Simulation summary

At the PBE+D3(BJ) level, a sheet of ordered GaSe0.5S0.5 (#156) (layer count 1) shows a hole conductivity effective mass (directional harmonic mean) of 2.812 m₀.
According to DFT-PBE, a neutral Al vacancy in BiFe2AlO6 (#146) (40-atom supercell) has a calculated largest energy gap near the Fermi level of 0.226 eV.
At the DFT-PBEsol level, Hf replacing Sc (site 1 of 3) in ordered Sc0.6In0.2Al0.2N (#8) (1 out of 9) shows a calculated largest energy gap near the Fermi level of 1.100 eV and a calculated energy gap between occupied and unoccupied states of 0.000 eV.
At the DFT-PBEsol level, a neutral Zn vacancy (site 1 of 2) in ordered Mg0.125Cd0.375Zn0.5O (#156) (32-atom supercell) shows an average displacement of first-nearest-neighbor atoms away from the defect site of 0.253 Å and a max. displacement of host atoms of 0.296 Å.
At the DFT-PBEsol level, a Ga2NAs(11-20) slab (#160) (7.2 Å thick film) shows an ionization potential of 4.92 eV.
According to PBE+D3(BJ), P substituting for Se (next to 3 Mo) in WMo3S6Se2 (P3m1) (16.7% P) has a lattice parameter a of 3.182 Å, a c-axis lattice parameter of 24.21 Å, a ⟨d⟩ from the doped site to its 3 NNs of 2.417 Å and a relative change in volume per atom of -1.109 %.
According to DFT (r2SCAN), SrSnO3 (#74) has a lattice parameter a of 5.718 Å, a lattice parameter b of 8.050 Å and a c-axis lattice parameter of 5.763 Å.
At the DFT (LDA) level, an In3P2As(100) slab (#139) (7.8 Å thick film) (remark: doubtful: it includes the strain energy of another functional's geometry) shows a surface energy per unit area of 0.73 J/m2.
At the DFT (LDA) level, a neutral Al vacancy in LaYAl2O6 (#155) (vs. pure elements, 40 atoms/cell) (remark: doubtful: it includes the strain energy of another functional's geometry) shows a formation enthalpy of 12.80 eV.
According to DFT-PBE, As replacing S (next to 3 V) in WVS4 (#187) (25% As substitution) has an average DOS within approximately ±0.4 eV of the Fermi level of 0.415 states/eV per atom, a spin polarization P close to the Fermi level of 20.48 %, a M_tot per cell of 0.482 Bohr magnetons and a maximum site-projected spin moment of 0.562 Bohr magnetons.
At the DFT-PBE level, a CuPt-ordered In0.5Al0.5P(11-20) slab (4.0 Å thick film) shows an ionization potential of 5.94 eV.
According to DFT (r2SCAN), a 3C-SiC(110) slab (12.4 Å thick hydrogen-passivated film) has a CBM depth below vacuum of 3.05 eV.
According to LDA (VWN), ordered Rb0.5K0.5WO3 (#225) (remark: doubtful: it includes the strain energy of another functional's geometry) has a KWO3–RbWO3 mixing energy (Pm-3m endmembers as reference) of 2.055 meV atom⁻¹.
At the Tersoff (force field) level, a hexagonal GaN(10-10) slab (5.5 Å thick film) shows a surface energy per unit area of 1.88 J/m2.
At the PET-OMAD-S (machine-learned potential) level, ordered Si0.75Ge0.25 (#156) shows an atomic volume of 20.6 Å³ per atom.
According to DFT (r2SCAN), the (001) surface of rock-salt NbC (Fm-3m) (6.7 Å film) has an average DOS within approximately ±0.2 eV of the Fermi level of 0.370 states/eV per atom.